DFT results

bismuth antimonate (BiSbO4) (space group No. 65), [001] axis strained uniaxially by +2.4%; CHGNet 0.3.0 (machine-learned potential); energy relative to the unstrained cell: 4.032 meV/atom; uniaxial stress, positive in tension: 3.811 GPa
CoPd3GeSi3 (space group Pm), -1% biaxial strain in the (001) plane; PET-MAD-S 1.6 (machine-learned potential); energy relative to the unstrained cell: 2.080 meV/atom; mean in-plane stress, positive in tension: -2.355 GPa
TiW (space group Cmmm), +1.6% biaxial strain in the (010) plane; MACE-MPA-0 (machine-learned potential); energy relative to the unstrained cell: 6.115 meV/atom; mean in-plane stress, positive in tension: 3.732 GPa
Fe3PtNi8 (space group Pmmm), +3% biaxial strain in the (100) plane, other dimensions held; PBEsol (remark: doubtful); energy relative to the unstrained cell: 27.74 meV/atom
Si2GeO6 (space group C222), +1% biaxial strain in the (100) plane; PBEsol; energy relative to the unstrained cell: 1.439 meV/atom; mean in-plane stress, positive in tension: 1.650 GPa
In4Ga2P3Sb3 (space group No. 8), +0.8% (001) biaxial strain; MACE-MPA-0+D3(BJ) (machine-learned potential); energy relative to the unstrained cell: 0.847 meV/atom; mean in-plane stress, positive in tension: 0.605 GPa
NaMnO2 (space group P-1), -0.5% uniaxial strain along [001]; HSE03 (remark: doubtful: it includes the strain energy of another functional's geometry); energy relative to the unstrained cell: -0.253 meV/atom
GaAl2N3 (space group No. 156), -0.75% (10-10) biaxial strain; PBEsol; energy relative to the unstrained cell: 1.585 meV/atom; mean in-plane stress, positive in tension: -3.102 GPa
trigonal elemental selenium, -0.5% (0001) biaxial strain; PBE+D3(BJ) (remark: doubtful: it relaxed to a cell whose proportions differ from the given one's by over 8%); energy relative to the unstrained cell: 0.165 meV/atom; mean in-plane stress, positive in tension: -0.158 GPa
half-Heusler ScNiBi (space group No. 216), -0.8% (001) biaxial strain; SevenNet-0 (machine-learned potential); energy relative to the unstrained cell: 1.125 meV/atom; mean in-plane stress, positive in tension: -1.121 GPa
CoNiSi2 (space group P4/mmm), -3.6% biaxial strain in the (100) plane; GFN1-xTB (tight binding); energy relative to the unstrained cell: -2.827 meV/atom; mean in-plane stress, positive in tension: 0.578 GPa
Hf3Ti2MoN6 (space group No. 6), -1.6% (010) biaxial strain; MACE-MPA-0 (machine-learned potential); energy relative to the unstrained cell: 7.260 meV/atom; mean in-plane stress, positive in tension: -6.927 GPa
AgIn5S8 (space group F-43m), -1% biaxial strain in the (001) plane; PBEsol; energy relative to the unstrained cell: 0.816 meV/atom; mean in-plane stress, positive in tension: -0.561 GPa
4H-carborundum (space group No. 186), +2.4% (0001) biaxial strain; RPBE; energy relative to the unstrained cell: 20.73 meV/atom; mean in-plane stress, positive in tension: 12.31 GPa
MgZn2O3 (space group No. 156), (0001) in-plane biaxial strain of +1.5%, no out-of-plane cell relaxation; PBE; energy relative to the unstrained cell: 4.755 meV/atom; mean in-plane stress, positive in tension: 4.200 GPa
YNiC2 (space group Amm2), -3% biaxial strain in the (001) plane; PET-OMAD-S (machine-learned potential); energy relative to the unstrained cell: 18.71 meV/atom; mean in-plane stress, positive in tension: -8.733 GPa